Computed values

A nanosheet of PtVMoSe6 (Cm) (1-layer-thick film) was studied in HSE (remark: doubtful), where its work function Φ equals 5.75 eV.
The (001) surface of TaRhSi (Pnma) (slab thickness = 10.9 Å) was studied in DFT-LDA (remark: doubtful: it includes the strain energy of another functional's geometry), where its surface energy γ equals 3.24 J/m2.
Within PET-OMat-S (machine-learned potential), CaNi3CuAg (Amm2) is found to have a ΔH_mix relative to CaNi3Cu2 (P6/mmm) and CaNi3Ag2 (P6/mmm) of 17.12 meV atom⁻¹.
In2GaSb3 (C2/m) was studied in HSE (remark: doubtful: it includes the strain energy of another functional's geometry), where its formation energy equals 0.00 eV per atom.
Sc4Ge3 (I-43d) was studied in HSE (remark: doubtful: the average over energy may be far from the value at the Fermi level itself, and can even change the other way), where its N(E) within ~0.4 eV of EF equals 0.400 states/eV per atom.
HfAsP (P4/nmm) was studied in GGA-PBEsol, where its N(E) within ~0.2 eV of EF equals 0.351 states/eV per atom, its modulus of rigidity (Hill average) equals 60.06 GPa, its Hill-averaged Young's modulus equals 156.5 GPa, its C11 equals 205.4 GPa, its C12 equals 98.57 GPa and its C13 equals 78.83 GPa.
Within GGA-PBEsol, the (100) surface of Au3Cu (Pmmn) (slab thickness = 11.6 Å) (remark: doubtful) is found to have a N(E) within ~0.2 eV of EF of 0.318 states/eV per atom.
Ti4CrWGa4 (P4/m) was studied in PBEsol+SOC, where its magnetic moment equals 0.25 μB per atom.
A neutral Pt vacancy (V_{Pt}) in HfPtTe4 (P-3m1) (24-atom supercell, referenced to the pure elements) was studied in MACE-MPA-0 (machine-learned potential) (remark: doubtful: it includes the strain energy of another functional's geometry), where its defect formation enthalpy ΔHf equals 2.55 eV.
Neutral antisite Ga on the vanadium sublattice (Ga_{V}) (site 1 of 2) in V5RuGa2 (P-4m2) (32-atom supercell, referenced to the pure elements) was studied in r2SCAN+D3(BJ)-ATM, where its defect formation enthalpy ΔHf equals 0.32 eV.
A substitutional Fe impurity at the Ru site (Fe_{Ru}) in Mo2RuAl5 (P4/mmm) (1 of 4 replaced) was studied in r²SCAN (remark: doubtful: the cells may be in different spin or electronic states, so their differences needn't come from the stated change), where its substitutional energy equals -0.51 eV.
Within HSE, W2Ir3Zn (P4/mmm) (remark: doubtful) is found to have a N(E) within ~0.4 eV of EF of 0.332 states/eV per atom.
Within SevenNet-0 (machine-learned potential), Zr2HfMoC4 (P2/m) is found to have a volume per atom of 12.3 Å3/atom.
Within r2SCAN+D3(BJ), CuSn3O4 (I4mm) is found to have a volume per atom of 16.8 Å3/atom.
The (110) surface of ScHfP2 (I41/amd) (7.4 Å film) was studied in r²SCAN, where its N(E) within ~0.2 eV of EF equals 0.478 states/eV per atom.
A substitutional Ca impurity at the Sn site (Ca_{Sn}) in Ti3Sn (Pm-3m) (1 of 8 replaced) was studied in r²SCAN, where its a-axis lattice constant equals 4.173 Å, its average nearest-neighbor distance at the 12-coordinate dopant site equals 3.030 Å and its per-atom volume change ΔV/V0 equals 1.346 %.
Within WC, the (11-20) surface of Mn2AuC (R-3m) (slab thickness = 7.2 Å) is found to have a magnetic moment of 1.30 μB per atom.
Neutral antisite Mg on the Pd sublattice (Mg_{Pd}) in MgPdCuO4 (Imma) (28-atom supercell) was studied in MS-PBEl, where its total magnetic moment per cell equals 6 μ_B and its maximum spin magnetic moment on a single atom equals 0.836 μ_B.
Within GGA-PBEsol, the (001) surface of TiVSi4 (C2/m) (14.2 Å film) is found to have a calculated band gap of 0.00 eV.
Within r2SCAN+rVV10+SOC, the (010) surface of Sc3GaN4 (C2/m) (slab thickness = 7.8 Å) is found to have an ionization energy of 3.77 eV.
Within SCAN, HfTiPt3 (Cmcm) (remark: doubtful: it includes the strain energy of another functional's geometry) is found to have a formation energy of -1.22 eV per atom.
Within HSE, the (110) surface of VNi5 (C2/m) (6.3 Å film) (remark: doubtful: it includes the strain energy of another functional's geometry) is found to have a surface energy γ of 2.60 J/m2.
Within HISS, a substitutional Ba impurity at the Rb site (Ba_{Rb}) (7-fold site) in Rb2LiAsO4 (P21) (1 of 8 replaced) is found to have a calculated largest energy gap near the Fermi level of 2.803 eV, a calculated E_LUMO − E_HOMO of 2.286 eV, a total magnetic moment per cell of 1 μ_B and a maximum spin magnetic moment on a single atom of 0.241 μ_B.
The (11-20) surface of BeZn3Se4 (R3m) (slab thickness = 9.7 Å) was studied in HSE, where its ionization energy equals 6.35 eV.